Simulation summary

Q: What does PET-MAD-S 1.6 (machine-learned potential) give for the trigonal Ag1 Cl2 Cu1(112̄0) surface (P3m1) (7.9 Å film)?
A: The specific surface energy is 0.1 J/m^2.

Q: What does PBE give for VMnCrAlO6 (R3)?
A: The V/N is 10 Å^3/atom.

Task: estimate the PET-OMAD-S (machine-learned potential) result for the rhombohedral As1 B2 Sb1(112̄0) surface (R3m) (8.9 Å film).
Answer: specific surface energy 1.3 J/m^2

Task: estimate the HSE06@PBE result for a neutral Si vacancy in α-cristobalite SiO2 (P41212) (24-atom cell).
Answer: calculated largest Eg near the Fermi energy 3.573 eV, calculated energy gap between occupied and unoccupied states 2.469 eV, total magnetic moment per cell 4 Bohr magnetons and largest local magnetic moment (spin contribution) 0.571 Bohr magnetons
Experiment gives undoped SiO2 (hexagonal, P3121) a band gap of 8.9 eV (direct).

Task: estimate the LDA result for a neutral O vacancy (site 1 of 3) in Ta2O5 (Cmmm) (28-atom cell, Ta-rich) (remark: doubtful: it includes the strain energy of another functional's geometry).
Answer: defect formation enthalpy ΔHf 2.0 eV

Q: What does PBEsol give for a neutral Se-on-S antisite in tetragonal Hg2 S1 Se1 (P4̄m2) (32-atom cell, from the pure elements)?
A: The defect formation enthalpy ΔHf is 0.0 eV.

Q: What does r2SCAN give for the monoclinic C1 N3 Nb1 Ti3(010) surface (Cm) (7.5 Å film) (remark: doubtful: it includes the strain energy of another functional's geometry)?
A: The specific surface energy is 3.1 J/m^2.

Q: What does r2SCAN+SOC give for a neutral native Cs interstitial in triclinic Cs1 K1 O2 Tl2 (P1̄) (36-atom cell, from the pure elements) (remark: doubtful: it includes the strain energy of another functional's geometry)?
A: The defect formation enthalpy ΔHf is 1.5 eV.